Simulation summary

an O vacancy near the interface of monoclinic HfO2(001) on amorphous SiO2, 3.5 Å into the monoclinic HfO2 from interface 2, at a site bonded to 3 Hf / TASK (remark: one site in one model; shallow levels aren't counted; the defect moves or rebonds away from this site; a nearby site is lower; a lower state of another sort isn't counted) / stable charge state (E_F at VBM of monoclinic HfO₂): 2 e / thermodynamically stable charge q with E_F at E_C of monoclinic HfO₂: -2 e